Simulation summary

Crystal  Case  Functional  Remark  ΔG of adsorption at 200 °C and a pressure of 10 Pa, harmonic adsorbate model [eV]  ΔG of adsorption at 300 °C and a pressure of 10 Pa, harmonic adsorbate model [eV]  ΔG of adsorption at 400 °C and a pressure of 10 Pa, harmonic adsorbate model [eV]
H2O on the mixed hafnium/nitrogen-terminated HfN (100) surface  -  RPBE//rev-vdW-DF2  the same calculation in rev-vdW-DF2 missed its lab check on binding energies  0.70  0.91  1.12
Al(N(CH3)2)2(acac) adsorbed on Al/Cu-terminated θ-CuAl2(101)  acac: acetylacetonate  r2SCAN+rVV10//rev-vdW-DF2  the same calculation in rev-vdW-DF2 missed its lab check on binding energies  -0.93  -0.60  -0.27
Ni(PF3)4 on the Al-terminated (100) surface of NiAl  -  rev-vdW-DF2  this method missed its lab check on binding energies; some starts fell apart, so it may be short-lived  0.88  1.14  1.39
PtF2/Pt(111)  -  rev-vdW-DF2  this method missed its lab check on binding energies  -1.51  -1.25  -1.00